Task: estimate the PBE+rVV10L result for VNbTi2O8 in Immm, orthorhombic (-2.4% biaxial strain in the (010) plane).
Answer: average DOS within approximately ±0.4 eV of the Fermi level 0.353 states/eV per atom, spin polarization around the Fermi energy 70.39 % and largest single-site spin moment (m_max) 1.431 Bohr magnetons

Q: What does GGA-PBE give for Ge2Au2Te5 in P-3m1, trigonal (P-3m1 order with 29% unlike pairs)?
A: The average DOS within approximately ±0.4 eV of the Fermi level is 0.427 states/eV per atom.

Task: estimate the r²SCAN result for ordered Sn0.5Ge0.5Se2 in P2_1/c, monoclinic (remark: doubtful).
Answer: average DOS within approximately ±0.4 eV of the Fermi level 0.195 states/eV per atom

Q: What does rSCAN give for Ag2Nb3S6Te in Amm2 (+3% biaxial strain in the (001) plane)?
A: The average DOS within approximately ±0.4 eV of the Fermi level is 0.376 states/eV per atom.

Measurements on unstrained FeGe2 (I4/mcm) find an ordered moment of 1 μB (for Fe, 4.2 K, approximate).
Task: estimate the GGA-PBEsol result for FeGe2 in Fmmm (-1% biaxial strain in the (110) plane) (remark: doubtful: the run may have ended in a false, metastable or unconverged electronic or spin state).
Answer: average DOS within approximately ±0.4 eV of the Fermi level 0.457 states/eV per atom and largest single-site spin moment (m_max) 1.244 Bohr magnetons

Q: What does GGA-PBEsol give for In4Cu3Ni5 in P3m1, trigonal (-1% uniaxial strain along [0001])?
A: The average DOS within approximately ±0.4 eV of the Fermi level is 0.538 states/eV per atom, the E(ε) − E(0) is 0.950 meV atom⁻¹ and the applied uniaxial stress (σ > 0 for tension) is -2.143 GPa.

Task: estimate the r²SCAN result for GaAlNAs in Pm, monoclinic.
Answer: average DOS within approximately ±0.4 eV of the Fermi level 0.073 states/eV per atom and configurational energy relative to the ordered Cm structure containing 67% unlike pairs -41.65 meV atom⁻¹

Q: What does r²SCAN give for Zr2HfN3 in C2/m, monoclinic (-3% uniaxial strain along [001])?
A: The average DOS within approximately ±0.4 eV of the Fermi level is 0.304 states/eV per atom, the E(ε) − E(0) is 12.71 meV atom⁻¹ and the applied uniaxial stress (σ > 0 for tension) is -11.39 GPa.

Q: What does optB88-vdW give for Pb11Bi in Pmm2 (-0.8% uniaxial strain along [001]) (remark: doubtful)?
A: The average DOS within approximately ±0.4 eV of the Fermi level is 0.522 states/eV per atom.

Task: estimate the DFT-LDA result for Rh3OsB8 in Amm2, orthorhombic.
Answer: average DOS within approximately ±0.4 eV of the Fermi level 0.407 states/eV per atom

Q: What does GGA-PBE give for Nb3VHf2N6 in P3m1, trigonal?
A: The average DOS within approximately ±0.4 eV of the Fermi level is 0.509 states/eV per atom.

Task: estimate the GGA-PBE result for Pd4GeSi in P-6 (-0.75% biaxial strain in the (0001) plane).
Answer: average DOS within approximately ±0.4 eV of the Fermi level 0.229 states/eV per atom, E(ε) − E(0) 0.879 meV atom⁻¹ and ⟨σ_∥⟩ (tension positive) -1.157 GPa